First-principles data

Formula & Symmetry & Theory & Elastic constant C$_{13}$ [GPa] & Elastic constant C$_{33}$ [GPa] & Elastic constant C$_{44}$ [GPa] & Poisson's ratio (Hill) & v$_{L}$ (polycrystal) [km s⁻¹] & Shear sound speed (polycrystalline) [km s⁻¹] \\
\hline
Ti2SnN & R-3m & DFT-PBEsol & 89.54 & 257.7 & 42.86 & 0.314 & 5.859 & 3.049 \\